compound, symmetry, system, functional, result
Cs5C16, "R-3m, rhombohedral", -, r²SCAN+rVV10, volume 26.5 Å3/atom
PbCa8Ba7O16, "Pm, monoclinic", -, r²SCAN0, formation energy -2.81 eV per atom
Nb4Zr3Y4C8, "C2/m, monoclinic", -, r2SCAN, rigidity modulus 80 GPa; Young modulus 199 GPa
Al4Mn3La12BaS28, "P3, trigonal", -, r2SCAN, density 4.33 g cm⁻³; energy relative to the most stable decomposition products 63 meV atom⁻¹; cohesive energy 5.30 eV per atom
Zn3YP3, "P63/mmc, hexagonal", -, r2SCAN, density 4.63 g cm⁻³; energy relative to the most stable decomposition products -17 meV atom⁻¹; cohesive energy 3.42 eV per atom
PdHf8Ge4Te8, P3m1, -, r2SCAN, formation energy -0.82 eV per atom
CdLuAsSe, "P3m1, trigonal", -, r²SCAN+rVV10, volume 25.4 Å3/atom
Ti3N(11-22) surface, "P6322, hexagonal", -, r2SCAN, workfunction 3.27 eV
PtSr2O3, "Ama2, orthorhombic", -, r²SCAN+rVV10, rigidity modulus 53 GPa; Young modulus 136 GPa
NaSr5GdMg5O12, P21/m, -, r2SCAN, B_0 109 GPa
Pd7Fe5, "C2/m, monoclinic", -, r2SCAN, magnetic moment per atom 1.48 μB per atom
Cu2NiTi(100) surface, "Pmmn, orthorhombic", no spin, r2SCAN, surface energy σ 2.08 J/m²